Simulation summary

Formula & Symmetry & Case & Functional & Remark & Result \\
\hline
YSn$_2$N$_3$ & I4/mmm & - & MS0 & - & cell volume per atom 14.4 Å3/atom \\
Ni$_2$AuGa & P4/mmm & - & OFR2 & - & E$_f$ -0.22 eV atom⁻¹ \\
RuAl2 & Fddd & - & HSE & - & longest center-to-vertex distance in the Al coordination polyhedron 2.732 Å \\
HgSbS3 & Cmc21 & on the lattice of InSbS3 & HISS & - & calculated E$_{gap}$ 0.00 eV \\
TaMo & Fd-3m & - & PET-OMAD-S (machine-learned potential) & - & E$_f$ -0.09 eV atom⁻¹ \\
Ta$_2$Nb$_4$CN$_2$ & C2 & - & BEEF-vdW & doubtful: it includes the strain energy of another functional's geometry & E$_f$ -0.80 eV atom⁻¹ \\
CoPdCu$_2$In & P3m1 & in the unit cell of CoPdAu$_2$In & AM05 & - & mean density of states in a window of roughly ±0.2 eV centred on E$_F$ 1.408 states/eV per atom; spin polarisation near the Fermi level -71.25 %; max. atomic spin moment m$_s$ 1.905 μB \\
Ta$_3$TiC$_2$ & Pm & - & PET-OMAD-S (machine-learned potential) & without LO-TO splitting & highest optical phonon frequency at Γ 704 1/cm \\